First-principles data

- monoclinic TaNb5C2N4 (Cm, #8): PET-OMat-S (machine-learned potential) transverse speed of sound in a polycrystal 4.261 km/s, elastic Debye temperature 618.3 K
- trigonal In2SeS (P3m1, #156), 2D sheet, 1 layer: optB88-vdW (remark: doubtful) ionization energy 6.3 eV
- tetragonal NiAgCu2 (I-4m2, #119): PBEsol (remark: without LO-TO splitting) highest zone-center phonon frequency 263 cm-1
- orthorhombic NiPt3Pd2Au2 (Fmm2, #42): PBE formation energy 0.0 eV/atom
- trigonal Mg2ZnO3 (10-10) surface (P-3m1, #164), 5.1 Å film: PBEsol (remark: doubtful: it includes the strain energy of another functional's geometry) surface energy 2.3 J/m2
- trigonal VSiC2 (11-20) surface (P3m1, #156), 4.7 Å film: r²SCAN work function 4.6 eV
- hexagonal HfN (10-10) surface (P6_3/mmc, #194), 8.1 Å film: vdW-DF-C09 density of states within about 0.2 eV of the Fermi level 0.337 states/eV per atom
- GaAlSb2 (P3m1), (11-20) surface, 8.8 Å film: r²SCAN electron affinity 4.0 eV
- rhombohedral Ga7AlP2As6 (R3, #146), neutral aluminum-on-gallium antisite (site 2 of 3), 32-atom cell: PBE calculated gap between filled and empty levels 0.000 eV
- monoclinic SnSi5C6 (Pm, #6): PBEsol lattice constant a 5.481 Å, lattice constant b 3.158 Å, lattice constant c 7.752 Å
- tetragonal NaBi (110) surface (P4/mmm, #123), 9.6 Å film: AM05 (remark: doubtful) density of states within about 0.2 eV of the Fermi level 0.391 states/eV per atom
- Hf2Zr2Se4Te3S, 2D sheet: PBEsol (remark: doubtful) work function 5.0 eV